| Formula | Case | Functional | Remark | Result |
|---|---|---|---|---|
| InGaZnO4 (R3m) with Pb on 6.25% of the In sites (7.7×10²⁰ cm⁻³) | crystal with Ga and Zn in separate layers, periodic array of neutral dopants, at the undoped r2SCAN lattice, no spin-orbit coupling | r2SCAN | not checked against measurements; its carriers are neither clearly free nor bound | calculated VBM-referenced mean energy of the in-gap impurity band (IB) for majority spin 1.44 eV; calculated bottom of the majority-spin impurity band in the band gap, measured from the valence band maximum 1.15 eV; calculated upper edge of the majority-spin impurity band in the gap, measured from the valence band maximum 1.50 eV; fractional occupancy f of the majority-spin impurity band within the gap 96 %; weight of the majority-spin in-gap impurity states on the Pb site 33 %; degree of localisation of the majority-spin in-gap impurity band on the atoms neighbouring Pb 49 % |
| ZnSe (F-43m) with Ga on 6.25% of the Zn sites (1.4×10²¹ cm⁻³) | periodic array of neutral dopants, at the undoped r2SCAN lattice, no spin-orbit coupling | LAK on r²SCAN geometries | not checked against measurements; its carriers are neither clearly free nor bound | calculated VBM-referenced mean energy of the in-gap impurity band (IB) for majority spin 2.26 eV; calculated bottom of the majority-spin impurity band in the band gap, measured from the valence band maximum 1.82 eV; calculated upper edge of the majority-spin impurity band in the gap, measured from the valence band maximum 2.34 eV; fractional occupancy f of the majority-spin impurity band within the gap 98 %; weight of the majority-spin in-gap impurity states on the Ga site 36 %; degree of localisation of the majority-spin in-gap impurity band on the atoms neighbouring Ga 45 % |